Computed values

Compound; Symmetry; System; Theory; Remark; Result
GaSe; -; two-dimensional (2D) nanosheet, -0.5% uniaxial strain along a shortest lattice vector; r²SCAN; -; valence band maximum below the vacuum level 6.08 eV
AlB2N2P; Cm; -; PBEsol; -; "direction-averaged optical dielectric constant 6.010; mean long-wavelength refractive index 2.452"
S4SbV; P-6m2; spins alternating (0001) planes; vdW-DF-cx; doubtful: it includes the strain energy of another functional's geometry; total energy referenced to the ferromagnetically initialised calculation 9.86 meV per V atom
BGaN3Sb; P3m1; -; r2SCAN+rVV10; -; calculated band gap E_g 0.00 eV